According to PBEsol, InGa2Al3As6 (Cm) has an average nearest-neighbor distance around As (CN = 4) of 2.485 Å.
According to PBEsol, Ga2Al4AsP2Sb3 (Pm) has an average nearest-neighbor distance around As (CN = 4) of 2.495 Å and an average nearest-neighbor distance around P (CN = 4) of 2.428 Å.
According to PBEsol, ordered CdAs1.5P0.5 (C2) has an average nearest-neighbor distance around As (CN = 4) of 2.554 Å and an average nearest-neighbor distance around P (CN = 4) of 2.454 Å.
According to PBE, Ga5N2PAs2 (Cm) has an average nearest-neighbor distance around As (CN = 4) of 2.434 Å.
According to r2SCAN, In2Ga3AlSb2As4 (Cm) has an average nearest-neighbor distance around As (CN = 4) of 2.544 Å and an average nearest-neighbor distance around Sb (CN = 4) of 2.679 Å.
At the PBEsol level, Al3As2PO12 (C2) shows an average nearest-neighbor distance around As (CN = 4) of 1.706 Å and an average nearest-neighbor distance around P (CN = 4) of 1.538 Å.